Calculated properties

niobium nickel germanide (Nb2Ni3Ge) [P63/mmc, hexagonal] (element: Ge) was studied in DFT-r2SCAN, where its average screening contribution to the Ge 3d5/2 shift equals -0.29 eV. Within DFT-r2SCAN, In2Ge3Se2Cl2 [P-3m1, trigonal] (element: Ge) is found to have an average screening contribution to the Ge 3d5/2 shift of 0.46 eV.